{"formula": "tetragonal BaNiSn3", "sg": "I4mm, no. 107", "case": "(001) biaxial strain, ε = -2%", "xc": "PBEsol+DMFT", "largest screened d-shell local moment in the paramagnetic phase [μB]": 0.044, "maximum short-time (τ = 0) d-shell moment [μB]": 0.936, "ratio of the quasiparticle effective mass to the band mass": 1.089}
{"formula": "tetragonal SrRh4P3", "sg": "P4/mmm, no. 123", "xc": "PBEsol+DMFT", "largest screened d-shell local moment in the paramagnetic phase [μB]": 0.028, "maximum short-time (τ = 0) d-shell moment [μB]": 1.199, "ratio of the quasiparticle effective mass to the band mass": 1.059}
{"formula": "tetragonal KNiF2Cl2", "sg": "P4/mmm, no. 123", "case": "lattice fixed to that of KTiF2Cl2", "xc": "PBEsol+DMFT", "largest screened d-shell local moment in the paramagnetic phase [μB]": 1.098, "maximum short-time (τ = 0) d-shell moment [μB]": 1.468, "ratio of the quasiparticle effective mass to the band mass": 1.782}
{"formula": "Mo2Ge3", "sg": "I4/mmm", "xc": "PBEsol+DMFT", "largest screened d-shell local moment in the paramagnetic phase [μB]": 0.130, "maximum short-time (τ = 0) d-shell moment [μB]": 1.757, "ratio of the quasiparticle effective mass to the band mass": 1.120}
{"formula": "tetragonal CrP (chromium phosphide)", "sg": "I41md, no. 109", "case": "lattice fixed to that of VP", "xc": "PBEsol+DMFT", "largest screened d-shell local moment in the paramagnetic phase [μB]": 0.546, "maximum short-time (τ = 0) d-shell moment [μB]": 1.998, "ratio of the quasiparticle effective mass to the band mass": 1.524}
{"formula": "orthorhombic LaNiO3", "sg": "Imma, no. 74", "xc": "PBEsol+DMFT", "largest screened d-shell local moment in the paramagnetic phase [μB]": 0.530, "maximum short-time (τ = 0) d-shell moment [μB]": 1.341, "ratio of the quasiparticle effective mass to the band mass": 2.601}
{"formula": "TaNbTiN3", "sg": "Amm2", "xc": "PBEsol+DMFT", "largest screened d-shell local moment in the paramagnetic phase [μB]": 0.134, "maximum short-time (τ = 0) d-shell moment [μB]": 1.574, "ratio of the quasiparticle effective mass to the band mass": 1.125}
{"formula": "TaNbCN", "sg": "Pmn21", "xc": "PBEsol+DMFT", "largest screened d-shell local moment in the paramagnetic phase [μB]": 0.000, "maximum short-time (τ = 0) d-shell moment [μB]": 1.632, "ratio of the quasiparticle effective mass to the band mass": 1.035}
{"formula": "FeIr5", "sg": "Cmmm", "case": "-1.2% uniaxial strain along [100]", "xc": "PBEsol+DMFT", "largest screened d-shell local moment in the paramagnetic phase [μB]": 1.228, "maximum short-time (τ = 0) d-shell moment [μB]": 2.198, "ratio of the quasiparticle effective mass to the band mass": 1.556}
{"formula": "MgAgAs-type TiPtGe", "xc": "PBEsol+DMFT", "largest screened d-shell local moment in the paramagnetic phase [μB]": 0.041, "maximum short-time (τ = 0) d-shell moment [μB]": 1.574}
{"formula": "Nb10SnPb", "sg": "C2/m", "case": "-1.5% uniaxial strain along [100]", "xc": "PBEsol+DMFT", "largest screened d-shell local moment in the paramagnetic phase [μB]": 0.155, "maximum short-time (τ = 0) d-shell moment [μB]": 1.752, "ratio of the quasiparticle effective mass to the band mass": 1.116}
{"formula": "orthorhombic HfNb2CN2", "sg": "Immm, no. 71", "case": "lattice fixed to that of HfZr2CN2", "xc": "PBEsol+DMFT", "largest screened d-shell local moment in the paramagnetic phase [μB]": 0.033, "maximum short-time (τ = 0) d-shell moment [μB]": 1.637, "ratio of the quasiparticle effective mass to the band mass": 1.095}
{"formula": "WCoGe", "sg": "P63mc", "xc": "PBEsol+DMFT", "largest screened d-shell local moment in the paramagnetic phase [μB]": 0.135, "maximum short-time (τ = 0) d-shell moment [μB]": 1.391, "ratio of the quasiparticle effective mass to the band mass": 1.157}
{"formula": "orthorhombic BiMoN3", "sg": "Cmcm, no. 63", "case": "(001) biaxial strain, ε = -2%", "xc": "PBEsol+DMFT", "largest screened d-shell local moment in the paramagnetic phase [μB]": 0.049, "maximum short-time (τ = 0) d-shell moment [μB]": 1.660}
{"formula": "cubic Sc4FeRu3", "sg": "Im-3m, no. 229", "xc": "PBEsol+DMFT", "largest screened d-shell local moment in the paramagnetic phase [μB]": 1.435, "maximum short-time (τ = 0) d-shell moment [μB]": 2.091, "ratio of the quasiparticle effective mass to the band mass": 1.910}
{"formula": "rhombohedral BaIr2Ni", "sg": "R3m, no. 160", "xc": "PBEsol+DMFT", "largest screened d-shell local moment in the paramagnetic phase [μB]": 0.174, "maximum short-time (τ = 0) d-shell moment [μB]": 1.028, "ratio of the quasiparticle effective mass to the band mass": 1.191}
{"formula": "tetragonal MgTi2Cu3", "sg": "P4/mmm, no. 123", "xc": "PBEsol+DMFT", "largest screened d-shell local moment in the paramagnetic phase [μB]": 0.495, "maximum short-time (τ = 0) d-shell moment [μB]": 1.734, "ratio of the quasiparticle effective mass to the band mass": 1.434}
{"formula": "monoclinic RhInO4", "sg": "P21/c, no. 14", "xc": "PBEsol+DMFT", "largest screened d-shell local moment in the paramagnetic phase [μB]": 0.522, "maximum short-time (τ = 0) d-shell moment [μB]": 1.555, "ratio of the quasiparticle effective mass to the band mass": 1.364}
{"formula": "orthorhombic Fe5Co", "sg": "Cmmm, no. 65", "case": "lattice fixed to that of Fe5Ir", "xc": "PBEsol+DMFT", "largest screened d-shell local moment in the paramagnetic phase [μB]": 2.228, "maximum short-time (τ = 0) d-shell moment [μB]": 2.590}
{"formula": "cubic RhSbS", "sg": "P213, no. 198", "xc": "PBEsol+DMFT", "largest screened d-shell local moment in the paramagnetic phase [μB]": 0.000, "maximum short-time (τ = 0) d-shell moment [μB]": 1.162}
{"formula": "hexagonal TiLi2", "sg": "P6/mmm, no. 191", "xc": "PBEsol+DMFT", "largest screened d-shell local moment in the paramagnetic phase [μB]": 0.455, "maximum short-time (τ = 0) d-shell moment [μB]": 1.803, "ratio of the quasiparticle effective mass to the band mass": 1.330}
{"formula": "D022 MoNi3", "sg": "I4/mmm, no. 139", "xc": "PBEsol+DMFT", "largest screened d-shell local moment in the paramagnetic phase [μB]": 0.218, "maximum short-time (τ = 0) d-shell moment [μB]": 1.801, "ratio of the quasiparticle effective mass to the band mass": 1.313}
{"formula": "hexagonal TiSe2 (titanium diselenide)", "sg": "P63mc, no. 186", "case": "(0001) biaxial strain, ε = +1.6%", "xc": "PBEsol+DMFT", "largest screened d-shell local moment in the paramagnetic phase [μB]": 0.072, "maximum short-time (τ = 0) d-shell moment [μB]": 1.457, "ratio of the quasiparticle effective mass to the band mass": 1.102}
{"formula": "orthorhombic Ni5In", "sg": "Cmmm, no. 65", "xc": "PBEsol+DMFT", "largest screened d-shell local moment in the paramagnetic phase [μB]": 0.233, "maximum short-time (τ = 0) d-shell moment [μB]": 1.022, "ratio of the quasiparticle effective mass to the band mass": 2.031}